Simulation summary

- Mg4InGaSb2N8 (space group Pm): r2SCAN+D3(BJ) (remark: doubtful: it includes the strain energy of another functional's geometry) enthalpy of mixing ΔH<sub>mix</sub> from the Pmn21 end members Mg<sub>2</sub>InSbN<sub>4</sub> and Mg<sub>2</sub>GaSbN<sub>4</sub> 8.543 meV/atom